First-principles data

| Compound | Case | Theory | Remark | Hill bulk modulus [GPa] | Hill shear modulus [GPa] |
|---|---|---|---|---|---|
| Pca2₁ Hf0.25Zr0.75O2 with 6.25% La on cation sites, compensated by vacancies on 1.56% of O sites | zero pressure, one Zr23Hf7La2O63 SQS | GGA-PBEsol | not checked against measurements | 195 | 94 |